Computed values

Within DFT (r2SCAN), Cs2TiSe3 (space group #63) (+1% (010) biaxial strain) is found to have a softest optical mode frequency at q = 0 (negative if unstable) of 33.19 1/cm.